Computed values

crystal; system; theory; isotropic ¹³C hyperfine coupling constant [MHz]; b(¹³C) (where A∥ = a + 2b) [MHz]; ∫(ρ↑ − ρ↓) dV over the atom's Voronoi cell [electrons]
4H-CSi; carbon-on-silicon antisite next to a chlorine atom occupying a carbon lattice site, 4H polytype, charge +2, spin 1/2, on the hexagonal site of Si and the quasi-cubic site of C, about Cs symmetry, nucleus: C with 3 C at 1.56 to 1.57 Å, part of the defect and with the most spin; DD-PBE0 on HSE06 geometries; 88.4; 58.2; 0.540
cubic diamond (C); substitutional beryllium next to substitutional magnesium, charge -1, spin 1/2, about Cs symmetry, nucleus: C with 4 C at 1.50 to 1.55 Å, 1.5 Å from the atom with the most spin, mean of 2 alike; DD-PBE0 on HSE06 geometries; -11.5; 2.11; 0.006